* BSiPN4 (R3, #146): DFT-PBEsol CBM effective mass 1.56 m_0
* Ba4MgS5 (barium magnesium sulfide) (R-3m, #166): DFT-PBEsol CBM effective mass 0.45 m_0